Simulation summary

Calculations on the (110) facet of cubic Ta3Ni2Si (Fd-3m) (terminated by half a plane of Ni, with Ta2Ni2Si beneath) with DFT (r2SCAN) yield an electron work function of 4.22 eV.
Calculations on the (001) facet of orthorhombic TbNiAl2 (Cmcm) (Al-terminated, with TbNi beneath) with DFT (r2SCAN) yield an electron work function of 4.04 eV.